Computed values

A neutral Ru vacancy (site 2 of 3) in Sc4Ru3In (P4/mmm) (32-atom cell) was studied in HSE06, where its average DOS within approximately ±0.4 eV of the Fermi level equals 0.383 states/eV per atom.